Within LDA on r2SCAN+rVV10 geometries, a substrate-free Hf0.5Zr0.5O2 film 2 cation layers thick, cut parallel to the (101) plane of the tetragonal P42/nmc crystal (indexing cell 3.6 × 3.6 × 5.2 Å, alternate-plane Hf/Zr order, substitution per face: 4 × (2 F for one O) per 45 Å²) (remark: not checked against measurements; the film left that phase as it relaxed, and what it became depends on the search) is found to have an absolute value of the vacuum-level discontinuity across the film of 0.04 eV.